DFT (PBE) gives WRu3 [Pm-3m] (on the lattice of NbRu3) a bulk modulus of 281 GPa.
DFT (PBEsol) gives CePd2Si2 [I4/mmm] a largest spin moment on one atom of 0.228 μB. As measured, it has an ordered moment of 0.66 μB (for Ce).
r2SCAN meta-GGA gives InAlN2 [Cm] (+1.2% uniaxial strain along [010]) a mean electron effective mass of 0.19 electron masses.
WC predicts that wurtzite zinc oxide (-1.5% biaxial strain in the (0001) plane) has an energy relative to the unstrained cell of 3.950 meV/atom and a mean in-plane stress, positive in tension of -3.225 GPa.
PBE+D3(BJ) predicts that ZrSnS3Se [P3m1] (at 1.5 GPa) has a volume of 22.0 Å³ per atom.
DFT (PBEsol) gives VNbSe4 [P2_1/c] (spins alternating (001) planes) a lattice constant a of 6.493 Å, a lattice constant b of 6.380 Å, a lattice constant c of 6.497 Å, a density of 6.416 g/cm³ and a mean distance to the nearest neighbour of 2.475 Å.
DFT (PBEsol) gives delafossite ScCuO2 [R-3m] (at 3 GPa) (remark: doubtful) a hole mass (harmonic mean over directions) of 0.869 m_e.
DFT (PBE) predicts that RuNiSi4 [R-3m] has a volume of 14.4 Å³ per atom.
DFT (PBE) gives ZrSiN2O [Cc] (on the lattice of GeSiN2O) a computed smallest direct gap of 3.219 eV.
r2SCAN meta-GGA predicts that NiB [Pnma] has a density of 7.283 g/cm³, a mean distance to the nearest neighbour of 1.946 Å, a lattice constant a of 5.451 Å, a lattice constant b of 2.958 Å, a lattice constant c of 3.931 Å and a mean distance from the Ni site to its 7 nearest neighbours of 2.141 Å. Measurements on NiB (CrB type, Cmcm) find a density of 7.13 g/cm³.
r2SCAN meta-GGA predicts that GeSi5N8 [Pm] (-2% biaxial strain in the (010) plane) has a computed band gap of 4.51 eV.
optB88-vdW predicts that sulvanite-type copper tantalum selenide [P-43m] has a volume of 23.3 Å³ per atom.
DFT-LDA gives Sn2Si6C7Ge [P3m1] (remark: doubtful) a density of states within about 0.4 eV of the Fermi level of 0.116 states/eV per atom.
MACE-MPA-0 (machine-learned potential) gives CdCuSSe [Pmm2] a lowest optical phonon at the zone centre (negative if imaginary) of 60.62 cm⁻¹.
DFT (PBE) predicts that Al4P2AsSb [Pmm2] (at 6 GPa) has a volume of 21.9 Å³ per atom.
PW91 predicts that TiMoN2 [P-3m1] (remark: doubtful: the k-mesh, or the interpolation on it, may be too coarse) has a density of states within about 0.2 eV of the Fermi level of 0.279 states/eV per atom.
DFT (PBEsol) predicts that Mg4SnSiO8 [F-43m] (-2.4% biaxial strain in the (001) plane) (remark: doubtful) has a hole mass (harmonic mean over directions) of 2.886 m_e.
DFT (PBE) gives Cs2MnCoI6 [P-3m1] a density of 4.629 g/cm³, a mean distance to the nearest neighbour of 3.089 Å, a lattice constant a of 8.293 Å, a lattice constant c of 6.873 Å and a mean distance from the Co site to its 6 nearest neighbours of 2.817 Å.
DFT (PBEsol) predicts that Ti3Mo3C2P4 [P-3m1] has a lowest optical phonon at the zone centre (negative if imaginary) of 78.34 cm⁻¹.
PBE+D3(BJ) predicts that Mg2CaHgO4 [R3m] (at 20 GPa) has a lattice constant a of 3.060 Å, a lattice constant c of 30.86 Å, a density of 7.032 g/cm³, a mean distance to the nearest neighbour of 2.143 Å, a shortest distance from O to its first shell of neighbours of 2.047 Å and a longest distance from O to its first shell of neighbours of 2.352 Å.
r2SCAN meta-GGA predicts that Ag2CoMnF7 [Imma] has a largest spin moment on one atom of 3.830 μB.
r2SCAN+rVV10 predicts that Mg14AgSb [P-6m2] has a computed band gap of 0.00 eV.
PBE+D3 predicts that As4O3S3 [C2] has a computed band gap of 2.07 eV.
DFT-LDA predicts that a sheet of MgSn2O3 (+4% uniaxial strain along a shortest lattice vector, other dimensions held) has an ionization potential of 5.08 eV.
DFT (PBE) predicts that Ca2Cd2SbAsI2 [Fmm2] (+2.4% shear strain between [001] and [100]) has a mean distance to the nearest neighbour of 2.799 Å, a shortest distance from As to its first shell of neighbours of 2.568 Å and a longest distance from As to its first shell of neighbours of 2.863 Å.
PET-OMAD-S+D3(BJ) (machine-learned potential) predicts that WSTe [R3m] (+2.25% shear strain between [0001] and [1-100]) has an energy relative to the unstrained cell of 1.674 meV/atom and a shear stress of 1.190 GPa.
DFT (PBE) gives MgCu2Se2 [P-4m2] a formation energy of -0.47 eV per atom.
r2SCAN meta-GGA gives Hf4TiCN4 [R3m] a density of states within about 0.2 eV of the Fermi level of 0.297 states/eV per atom.
DFT (PBEsol) predicts that Ta3Mo2CrN6 [P3m1] (-0.5% biaxial strain in the (0001) plane) has a volume of 9.8 Å³ per atom.
r2SCAN meta-GGA predicts that BaCaRu2O6 [I-42m] has a net magnetic moment of 0.40 μB per atom.
GW (G0W0 from PBE) gives Sb2Se2Te [R-3m] (+3% biaxial strain in the (0001) plane, other dimensions held) a computed smallest direct gap of 0.406 eV.
DFT (PBEsol) gives InGaAlP3 [P3m1] (-1% biaxial strain in the (0001) plane) (remark: without LO-TO splitting) a highest zone-center phonon frequency of 439 cm⁻¹.